DFT results

With AM05, we obtain for Ba₂CaLa₃Ge₃Sn₃ (C2) (remark: doubtful: it includes the strain energy of another functional's geometry) a mixing enthalpy with respect to Amm2 CaLaGeSn and Amm2 BaLaGeSn of 12.32 meV atom⁻¹.